DFT results

Task: estimate the DFT-r2SCAN result for InAgYGd [F-43m].
Answer: plasma frequency 2.01 eV, rms Fermi velocity 2.84 ×10⁵ m/s and resistivity times mean free path 40.0 ×10⁻¹⁶ Ω m²

Task: estimate the r2SCAN+rVV10 result for Y5Te4Se [I4/mmm].
Answer: plasma frequency 3.78 eV, rms Fermi velocity 5.76 ×10⁵ m/s, resistivity times mean free path 21.9 ×10⁻¹⁶ Ω m², lowest plasma frequency 1.18 eV, highest plasma frequency 4.55 eV and resistivity times mean free path along best axis 15.3 ×10⁻¹⁶ Ω m²

Q: What does DFT-r2SCAN give for copper aluminum selenide [R3m]?
A: The plasma frequency is 0.48 eV, the rms Fermi velocity is 2.06 ×10⁵ m/s, the resistivity times mean free path is 529 ×10⁻¹⁶ Ω m², the lowest plasma frequency is 0.33 eV, the highest plasma frequency is 0.54 eV and the resistivity times mean free path along best axis is 417 ×10⁻¹⁶ Ω m².

Task: estimate the DFT-r2SCAN result for LaPd9Bi2 [P4/mmm].
Answer: plasma frequency 2.95 eV, rms Fermi velocity 3.76 ×10⁵ m/s, resistivity times mean free path 23.5 ×10⁻¹⁶ Ω m², lowest plasma frequency 2.23 eV, highest plasma frequency 3.25 eV and resistivity times mean free path along best axis 19.1 ×10⁻¹⁶ Ω m²

Task: estimate the DFT-r2SCAN result for Al4Pd3RhLa2 [P-4m2].
Answer: plasma frequency 3.89 eV, rms Fermi velocity 3.94 ×10⁵ m/s, resistivity times mean free path 14.0 ×10⁻¹⁶ Ω m², lowest plasma frequency 2.56 eV, highest plasma frequency 4.40 eV and resistivity times mean free path along best axis 10.9 ×10⁻¹⁶ Ω m²

Task: estimate the DFT-r2SCAN result for AgTi3C [Cmcm].
Answer: plasma frequency 2.87 eV, rms Fermi velocity 2.42 ×10⁵ m/s, resistivity times mean free path 15.1 ×10⁻¹⁶ Ω m², lowest plasma frequency 2.06 eV, highest plasma frequency 3.44 eV and resistivity times mean free path along best axis 11.0 ×10⁻¹⁶ Ω m²

Q: What does DFT-r2SCAN give for Ga2Ru2YC [P4/mmm]?
A: The plasma frequency is 4.04 eV, the rms Fermi velocity is 4.40 ×10⁵ m/s, the resistivity times mean free path is 14.1 ×10⁻¹⁶ Ω m², the lowest plasma frequency is 3.98 eV, the highest plasma frequency is 4.17 eV and the resistivity times mean free path along best axis is 13.8 ×10⁻¹⁶ Ω m².

Q: What does DFT-r2SCAN give for SnRu4Ta3 [Pmmm]?
A: The plasma frequency is 4.31 eV, the rms Fermi velocity is 3.84 ×10⁵ m/s, the resistivity times mean free path is 10.8 ×10⁻¹⁶ Ω m², the lowest plasma frequency is 2.26 eV, the highest plasma frequency is 5.96 eV and the resistivity times mean free path along best axis is 5.65 ×10⁻¹⁶ Ω m².

Q: What does DFT-r2SCAN give for Sn3Ni2Y [I4/mmm]?
A: The plasma frequency is 4.17 eV, the rms Fermi velocity is 5.48 ×10⁵ m/s, the resistivity times mean free path is 16.2 ×10⁻¹⁶ Ω m², the lowest plasma frequency is 2.80 eV, the highest plasma frequency is 4.71 eV and the resistivity times mean free path along best axis is 12.7 ×10⁻¹⁶ Ω m².

Q: What does DFT-r2SCAN give for Al2Ru3B2 [Cmmm]?
A: The plasma frequency is 3.99 eV, the rms Fermi velocity is 4.37 ×10⁵ m/s, the resistivity times mean free path is 14.7 ×10⁻¹⁶ Ω m², the lowest plasma frequency is 3.12 eV, the highest plasma frequency is 4.50 eV and the resistivity times mean free path along best axis is 11.8 ×10⁻¹⁶ Ω m².

Q: What does DFT-r2SCAN give for RhVNb6 [I4/mmm]?
A: The plasma frequency is 5.02 eV, the rms Fermi velocity is 4.75 ×10⁵ m/s, the resistivity times mean free path is 9.87 ×10⁻¹⁶ Ω m², the lowest plasma frequency is 3.53 eV, the highest plasma frequency is 5.62 eV and the resistivity times mean free path along best axis is 7.86 ×10⁻¹⁶ Ω m².

Task: estimate the DFT-r2SCAN result for Sn4CuCo [P4/mmm].
Answer: plasma frequency 4.09 eV, rms Fermi velocity 6.65 ×10⁵ m/s, resistivity times mean free path 21.1 ×10⁻¹⁶ Ω m², lowest plasma frequency 4.06 eV, highest plasma frequency 4.15 eV and resistivity times mean free path along best axis 20.7 ×10⁻¹⁶ Ω m²

Q: What does DFT-r2SCAN give for Cu2Ca3Ge4 [C2/m]?
A: The plasma frequency is 3.42 eV, the rms Fermi velocity is 4.96 ×10⁵ m/s, the resistivity times mean free path is 22.5 ×10⁻¹⁶ Ω m², the lowest plasma frequency is 2.09 eV, the highest plasma frequency is 4.12 eV and the resistivity times mean free path along best axis is 15.9 ×10⁻¹⁶ Ω m².

Task: estimate the DFT-r2SCAN result for Ga3AuSr2Ge4 [P-4m2].
Answer: plasma frequency 5.01 eV, rms Fermi velocity 8.69 ×10⁵ m/s, resistivity times mean free path 19.2 ×10⁻¹⁶ Ω m², lowest plasma frequency 1.61 eV, highest plasma frequency 6.02 eV and resistivity times mean free path along best axis 13.6 ×10⁻¹⁶ Ω m²

Task: estimate the r2SCAN+rVV10 result for Y2S [P4/nmm].
Answer: plasma frequency 2.48 eV, rms Fermi velocity 4.29 ×10⁵ m/s, resistivity times mean free path 35.7 ×10⁻¹⁶ Ω m², lowest plasma frequency 1.07 eV, highest plasma frequency 2.94 eV and resistivity times mean free path along best axis 25.3 ×10⁻¹⁶ Ω m²

Task: estimate the DFT-r2SCAN result for ZnCe [Pm-3m].
Answer: plasma frequency 3.40 eV, rms Fermi velocity 2.73 ×10⁵ m/s and resistivity times mean free path 13.6 ×10⁻¹⁶ Ω m²